Relaxed structures from a DFT study of MoO2Cl2 adsorbed on bare Ru(10-10)

They can include metastable forms and reference structures, such as a clean host or a free molecule. Learned potentials proposed many of the starting structures, and made any amorphous part.

A slab (Cl2MoO2Ru64), relaxed in r2SCAN+rVV10 with the first 32 atoms held:
69
Lattice="10.788 0 0 -5.394 8.5036 0 0 0 29" pbc="T T F"
Ru 0 1.063 5
Ru 2.697 1.063 5
Ru 5.394 1.063 5
Ru 8.091 1.063 5
Ru -2.697 5.315 5
Ru 0 5.315 5
Ru 2.697 5.315 5
Ru 5.394 5.315 5
Ru -1.349 3.189 5.779
Ru 1.349 3.189 5.779
Ru 4.045 3.189 5.779
Ru 6.743 3.189 5.779
Ru -4.045 7.441 5.779
Ru -1.349 7.441 5.779
Ru 1.349 7.441 5.779
Ru 4.045 7.441 5.779
Ru 1.349 1.063 7.336
Ru 4.045 1.063 7.336
Ru 6.743 1.063 7.336
Ru 9.44 1.063 7.336
Ru -1.349 5.315 7.336
Ru 1.349 5.315 7.336
Ru 4.045 5.315 7.336
Ru 6.743 5.315 7.336
Ru 0 3.189 8.114
Ru 2.697 3.189 8.114
Ru 5.394 3.189 8.114
Ru 8.091 3.189 8.114
Ru -2.697 7.441 8.114
Ru 0 7.441 8.114
Ru 2.697 7.441 8.114
Ru 5.394 7.441 8.114
Ru -0.001 1.064 9.705
Ru 2.693 1.066 9.709
Ru 5.395 1.061 9.703
Ru 8.089 1.063 9.713
Ru -2.701 5.311 9.699
Ru 0.011 5.316 9.679
Ru 2.69 5.315 9.707
Ru 5.371 5.315 9.659
Ru -1.343 3.188 10.497
Ru 1.34 3.193 10.473
Ru 4.044 3.191 10.458
Ru 6.73 3.182 10.478
Ru -4.063 7.444 10.474
Ru -1.344 7.441 10.501
Ru 1.345 7.434 10.476
Ru 4.049 7.44 10.464
Ru 6.755 5.317 11.917
Ru 6.733 1.035 12.004
Ru 9.456 1.026 12.013
Ru 1.336 1.081 12.003
Ru 4.072 1.116 12.003
Ru -1.355 5.311 12.018
Ru 1.328 5.311 12.005
Ru 4.038 5.316 11.994
Ru 0.009 3.18 12.745
Ru 2.703 3.185 12.692
Ru 0.013 7.445 12.735
Ru 2.705 7.445 12.695
Ru -2.674 7.459 12.701
Ru 5.37 3.234 12.81
Ru 8.098 3.189 12.757
Ru 5.398 7.379 12.845
O 6.559 3.803 14.298
Mo -3.056 5.332 14.261
O 6.387 6.65 14.385
Cl -1.348 7.164 14.836
Cl -1.242 3.56 14.862

A slab (Cl2MoO2Ru64), relaxed in r2SCAN+rVV10 with the first 32 atoms held:
69
Lattice="10.788 0 0 -5.394 8.5036 0 0 0 29" pbc="T T F"
Ru 0 1.063 5
Ru 2.697 1.063 5
Ru 5.394 1.063 5
Ru 8.091 1.063 5
Ru -2.697 5.315 5
Ru 0 5.315 5
Ru 2.697 5.315 5
Ru 5.394 5.315 5
Ru -1.349 3.189 5.779
Ru 1.349 3.189 5.779
Ru 4.045 3.189 5.779
Ru 6.743 3.189 5.779
Ru -4.045 7.441 5.779
Ru -1.349 7.441 5.779
Ru 1.349 7.441 5.779
Ru 4.045 7.441 5.779
Ru 1.349 1.063 7.336
Ru 4.045 1.063 7.336
Ru 6.743 1.063 7.336
Ru 9.44 1.063 7.336
Ru -1.349 5.315 7.336
Ru 1.349 5.315 7.336
Ru 4.045 5.315 7.336
Ru 6.743 5.315 7.336
Ru 0 3.189 8.114
Ru 2.697 3.189 8.114
Ru 5.394 3.189 8.114
Ru 8.091 3.189 8.114
Ru -2.697 7.441 8.114
Ru 0 7.441 8.114
Ru 2.697 7.441 8.114
Ru 5.394 7.441 8.114
Ru 0.003 1.071 9.707
Ru 2.694 1.071 9.707
Ru 5.393 1.065 9.706
Ru 8.093 1.065 9.706
Ru -2.691 5.316 9.715
Ru -0.009 5.316 9.678
Ru 2.706 5.316 9.678
Ru 5.388 5.316 9.715
Ru -1.341 3.178 10.486
Ru 1.348 3.201 10.465
Ru 4.037 3.178 10.486
Ru 6.742 3.166 10.507
Ru -4.046 7.442 10.481
Ru -1.35 7.441 10.47
Ru 1.349 7.442 10.471
Ru 4.047 7.441 10.47
Ru 1.349 5.331 11.918
Ru 4.054 1.031 12.014
Ru 6.742 1.014 12.015
Ru 9.432 1.032 12.014
Ru 1.348 1.097 12.017
Ru -1.385 5.315 11.986
Ru 4.082 5.315 11.986
Ru 6.742 5.304 12.016
Ru 5.398 3.181 12.691
Ru 8.086 3.181 12.691
Ru -2.731 7.455 12.68
Ru 5.428 7.455 12.68
Ru -0.017 3.228 12.763
Ru 2.714 3.227 12.763
Ru -0.043 7.459 12.794
Ru 2.739 7.459 12.794
Mo 1.348 5.183 14.381
O -0.025 6.401 14.466
O 2.722 6.4 14.464
Cl -0.292 3.394 15.104
Cl 2.988 3.394 15.104

A slab (Cl2MoO2Ru64), relaxed in r2SCAN+rVV10 with the first 32 atoms held:
69
Lattice="10.788 0 0 -5.394 8.5036 0 0 0 29" pbc="T T F"
Ru 0 1.063 5
Ru 2.697 1.063 5
Ru 5.394 1.063 5
Ru 8.091 1.063 5
Ru -2.697 5.315 5
Ru 0 5.315 5
Ru 2.697 5.315 5
Ru 5.394 5.315 5
Ru -1.349 3.189 5.779
Ru 1.349 3.189 5.779
Ru 4.045 3.189 5.779
Ru 6.743 3.189 5.779
Ru -4.045 7.441 5.779
Ru -1.349 7.441 5.779
Ru 1.349 7.441 5.779
Ru 4.045 7.441 5.779
Ru 1.349 1.063 7.336
Ru 4.045 1.063 7.336
Ru 6.743 1.063 7.336
Ru 9.44 1.063 7.336
Ru -1.349 5.315 7.336
Ru 1.349 5.315 7.336
Ru 4.045 5.315 7.336
Ru 6.743 5.315 7.336
Ru 0 3.189 8.114
Ru 2.697 3.189 8.114
Ru 5.394 3.189 8.114
Ru 8.091 3.189 8.114
Ru -2.697 7.441 8.114
Ru 0 7.441 8.114
Ru 2.697 7.441 8.114
Ru 5.394 7.441 8.114
Ru 0.001 1.056 9.7
Ru 2.705 1.063 9.711
Ru 5.397 1.059 9.713
Ru 8.087 1.057 9.711
Ru -2.694 5.316 9.709
Ru 0.001 5.307 9.681
Ru 2.723 5.319 9.665
Ru 5.399 5.32 9.713
Ru 1.361 3.195 10.441
Ru -1.342 3.196 10.479
Ru 4.044 3.185 10.481
Ru 6.743 3.188 10.488
Ru -1.339 7.45 10.503
Ru 1.341 7.425 10.477
Ru 4.045 7.445 10.481
Ru -4.026 7.462 10.48
Ru 1.382 5.305 11.921
Ru 6.726 1.031 12.02
Ru 1.324 1.114 12.007
Ru 4.044 1.087 12.028
Ru 9.418 1.07 11.994
Ru -1.38 5.328 11.999
Ru 4.072 5.295 11.981
Ru 6.741 5.345 12.012
Ru 5.412 3.181 12.69
Ru 8.062 3.187 12.674
Ru 2.74 7.435 12.731
Ru 5.385 7.45 12.734
Ru -2.701 7.472 12.703
Ru -0.068 3.177 12.759
Ru 2.735 3.196 12.825
Ru -0.004 7.337 12.797
Mo 0.912 4.993 14.349
O 2.516 4.222 14.591
O -0.308 3.695 14.7
Cl 4.07 7.45 14.731
Cl 0.058 7.056 15.225

A slab (Cl2MoO2Ru64), relaxed in rev-vdW-DF2 with the first 32 atoms held:
69
Lattice="10.8452 0 0 -5.4226 8.5487 0 0 0 29.1537" pbc="T T F"
Ru 0 1.069 5.027
Ru 2.711 1.069 5.027
Ru 5.423 1.069 5.027
Ru 8.134 1.069 5.027
Ru -2.711 5.343 5.027
Ru 0 5.343 5.027
Ru 2.711 5.343 5.027
Ru 5.423 5.343 5.027
Ru -1.356 3.206 5.81
Ru 1.356 3.206 5.81
Ru 4.066 3.206 5.81
Ru 6.779 3.206 5.81
Ru -4.066 7.48 5.81
Ru -1.356 7.48 5.81
Ru 1.356 7.48 5.81
Ru 4.066 7.48 5.81
Ru 1.356 1.069 7.375
Ru 4.066 1.069 7.375
Ru 6.779 1.069 7.375
Ru 9.49 1.069 7.375
Ru -1.356 5.343 7.375
Ru 1.356 5.343 7.375
Ru 4.066 5.343 7.375
Ru 6.779 5.343 7.375
Ru 0 3.206 8.157
Ru 2.711 3.206 8.157
Ru 5.423 3.206 8.157
Ru 8.134 3.206 8.157
Ru -2.711 7.48 8.157
Ru 0 7.48 8.157
Ru 2.711 7.48 8.157
Ru 5.423 7.48 8.157
Ru 5.424 1.066 9.749
Ru -2.715 5.34 9.744
Ru 0.009 5.344 9.73
Ru 5.401 5.343 9.708
Ru -0.001 1.07 9.752
Ru 2.708 1.072 9.756
Ru 8.133 1.068 9.761
Ru 2.706 5.344 9.755
Ru -1.352 3.204 10.549
Ru 1.347 3.209 10.526
Ru 4.067 3.208 10.511
Ru 6.767 3.199 10.527
Ru -4.084 7.485 10.523
Ru -1.352 7.48 10.549
Ru 1.352 7.474 10.53
Ru 4.073 7.48 10.519
Ru 6.789 5.346 11.975
Ru 6.77 1.043 12.063
Ru 9.508 1.032 12.073
Ru 1.343 1.085 12.063
Ru 4.097 1.122 12.061
Ru -1.365 5.338 12.075
Ru 1.339 5.338 12.065
Ru 4.058 5.343 12.054
Ru 0.009 3.202 12.811
Ru 2.717 3.201 12.759
Ru 8.14 3.206 12.816
Ru -2.686 7.501 12.753
Ru 0.012 7.477 12.798
Ru 2.716 7.484 12.763
Ru 5.402 3.249 12.869
Ru 5.434 7.415 12.912
Mo -3.109 5.365 14.344
O 6.585 3.815 14.375
O 6.366 6.652 14.482
Cl -1.258 3.598 14.922
Cl -1.4 7.213 14.892

A slab (Cl2MoO2Ru64), relaxed in vdW-DF2 with the first 32 atoms held:
69
Lattice="11.1785 0 0 -5.5893 8.8114 0 0 0 30.0498" pbc="T T F"
Ru 0 1.101 5.181
Ru 2.795 1.101 5.181
Ru 5.589 1.101 5.181
Ru 8.384 1.101 5.181
Ru -2.795 5.507 5.181
Ru 0 5.507 5.181
Ru 2.795 5.507 5.181
Ru 5.589 5.507 5.181
Ru -1.398 3.304 5.988
Ru 1.398 3.304 5.988
Ru 4.191 3.304 5.988
Ru 6.987 3.304 5.988
Ru -4.191 7.71 5.988
Ru -1.398 7.71 5.988
Ru 1.398 7.71 5.988
Ru 4.191 7.71 5.988
Ru 1.398 1.101 7.602
Ru 4.191 1.101 7.602
Ru 6.987 1.101 7.602
Ru 9.782 1.101 7.602
Ru -1.398 5.507 7.602
Ru 1.398 5.507 7.602
Ru 4.191 5.507 7.602
Ru 6.987 5.507 7.602
Ru 0 3.304 8.408
Ru 2.795 3.304 8.408
Ru 5.589 3.304 8.408
Ru 8.384 3.304 8.408
Ru -2.795 7.71 8.408
Ru 0 7.71 8.408
Ru 2.795 7.71 8.408
Ru 5.589 7.71 8.408
Ru -2.788 5.503 10.033
Ru 5.591 5.506 10.039
Ru 0.006 1.09 10.051
Ru 2.795 1.093 10.056
Ru 5.59 1.104 10.052
Ru 8.386 1.102 10.051
Ru -0.004 5.507 10.057
Ru 2.805 5.507 10.062
Ru -1.396 3.304 10.845
Ru 4.198 3.302 10.845
Ru -4.184 7.689 10.842
Ru 1.398 3.298 10.856
Ru 6.987 3.311 10.854
Ru -1.405 7.722 10.855
Ru 1.394 7.729 10.866
Ru 4.202 7.722 10.858
Ru 1.395 1.052 12.448
Ru 4.204 1.136 12.449
Ru 9.776 1.127 12.448
Ru 6.983 1.158 12.447
Ru -1.364 5.514 12.413
Ru 4.147 5.511 12.411
Ru 6.992 5.497 12.396
Ru 1.394 5.512 12.45
Ru 0.036 3.292 13.132
Ru 2.756 3.285 13.137
Ru 0.018 7.724 13.132
Ru 2.77 7.716 13.133
Ru 8.443 3.269 13.236
Ru -2.754 7.674 13.245
Ru 5.542 7.725 13.248
Ru 5.56 3.29 13.264
O 5.664 4.392 14.973
Mo 6.719 5.914 14.969
O 5.525 7.283 15.267
Cl -2.534 4.111 15.542
Cl -2.562 7.522 15.684

A slab (Cl2MoO2Ru64), relaxed in rev-vdW-DF2 with the first 32 atoms held:
69
Lattice="10.8452 0 0 -5.4226 8.5487 0 0 0 29.1537" pbc="T T F"
Ru 0 1.069 5.027
Ru 2.711 1.069 5.027
Ru 5.423 1.069 5.027
Ru 8.134 1.069 5.027
Ru -2.711 5.343 5.027
Ru 0 5.343 5.027
Ru 2.711 5.343 5.027
Ru 5.423 5.343 5.027
Ru -1.356 3.206 5.81
Ru 1.356 3.206 5.81
Ru 4.066 3.206 5.81
Ru 6.779 3.206 5.81
Ru -4.066 7.48 5.81
Ru -1.356 7.48 5.81
Ru 1.356 7.48 5.81
Ru 4.066 7.48 5.81
Ru 1.356 1.069 7.375
Ru 4.066 1.069 7.375
Ru 6.779 1.069 7.375
Ru 9.49 1.069 7.375
Ru -1.356 5.343 7.375
Ru 1.356 5.343 7.375
Ru 4.066 5.343 7.375
Ru 6.779 5.343 7.375
Ru 0 3.206 8.157
Ru 2.711 3.206 8.157
Ru 5.423 3.206 8.157
Ru 8.134 3.206 8.157
Ru -2.711 7.48 8.157
Ru 0 7.48 8.157
Ru 2.711 7.48 8.157
Ru 5.423 7.48 8.157
Ru 0 1.062 9.747
Ru 0.001 5.337 9.73
Ru 2.736 5.347 9.713
Ru 2.718 1.068 9.758
Ru 5.424 1.065 9.759
Ru 8.13 1.064 9.757
Ru -2.708 5.344 9.756
Ru 5.427 5.348 9.757
Ru -1.349 3.213 10.531
Ru 1.367 3.211 10.496
Ru 4.063 3.202 10.532
Ru 6.779 3.206 10.538
Ru -4.048 7.5 10.532
Ru 1.349 7.467 10.53
Ru 4.065 7.484 10.533
Ru -1.347 7.489 10.554
Ru 1.388 5.335 11.98
Ru 4.094 5.323 12.038
Ru 6.762 1.039 12.079
Ru 1.333 1.117 12.066
Ru 4.064 1.092 12.087
Ru 9.467 1.076 12.051
Ru -1.385 5.356 12.059
Ru 6.777 5.372 12.07
Ru 8.101 3.204 12.739
Ru -0.067 3.193 12.822
Ru 5.442 3.197 12.755
Ru -2.717 7.511 12.769
Ru 2.753 7.47 12.798
Ru 5.416 7.489 12.799
Ru 2.747 3.219 12.887
Ru -0.004 7.379 12.86
Mo 0.907 5.022 14.423
O 2.524 4.25 14.658
O -0.303 3.701 14.774
Cl 4.097 7.507 14.795
Cl 0.061 7.097 15.293

A slab (Cl2MoO2Ru64), relaxed in vdW-DF2 with the first 32 atoms held:
69
Lattice="11.1785 0 0 -5.5893 8.8114 0 0 0 30.0498" pbc="T T F"
Ru 0 1.101 5.181
Ru 2.795 1.101 5.181
Ru 5.589 1.101 5.181
Ru 8.384 1.101 5.181
Ru -2.795 5.507 5.181
Ru 0 5.507 5.181
Ru 2.795 5.507 5.181
Ru 5.589 5.507 5.181
Ru -1.398 3.304 5.988
Ru 1.398 3.304 5.988
Ru 4.191 3.304 5.988
Ru 6.987 3.304 5.988
Ru -4.191 7.71 5.988
Ru -1.398 7.71 5.988
Ru 1.398 7.71 5.988
Ru 4.191 7.71 5.988
Ru 1.398 1.101 7.602
Ru 4.191 1.101 7.602
Ru 6.987 1.101 7.602
Ru 9.782 1.101 7.602
Ru -1.398 5.507 7.602
Ru 1.398 5.507 7.602
Ru 4.191 5.507 7.602
Ru 6.987 5.507 7.602
Ru 0 3.304 8.408
Ru 2.795 3.304 8.408
Ru 5.589 3.304 8.408
Ru 8.384 3.304 8.408
Ru -2.795 7.71 8.408
Ru 0 7.71 8.408
Ru 2.795 7.71 8.408
Ru 5.589 7.71 8.408
Ru 0.001 1.096 10.047
Ru 0.003 5.502 10.036
Ru 2.812 5.509 10.023
Ru 2.799 1.103 10.057
Ru 5.594 1.095 10.059
Ru 8.379 1.096 10.058
Ru -2.792 5.511 10.056
Ru 5.593 5.511 10.057
Ru -1.39 3.311 10.85
Ru 1.406 3.315 10.822
Ru 4.188 3.298 10.853
Ru 6.988 3.304 10.856
Ru -4.176 7.732 10.853
Ru -1.389 7.72 10.874
Ru 1.391 7.686 10.872
Ru 4.191 7.713 10.857
Ru 9.759 1.113 12.419
Ru 1.373 1.153 12.441
Ru -1.437 5.522 12.428
Ru 1.428 5.492 12.396
Ru 4.221 5.485 12.409
Ru 6.984 5.539 12.445
Ru 4.194 1.123 12.464
Ru 6.971 1.068 12.453
Ru 5.617 3.297 13.142
Ru 8.345 3.299 13.123
Ru -0.083 3.289 13.225
Ru -0.023 7.626 13.246
Ru -2.801 7.746 13.156
Ru 2.846 7.714 13.186
Ru 5.592 7.72 13.194
Ru 2.871 3.293 13.289
Mo 1.021 5.033 14.93
O 2.647 4.277 15.186
O -0.228 3.727 15.263
Cl 4.24 7.727 15.272
Cl 0.23 7.175 15.796
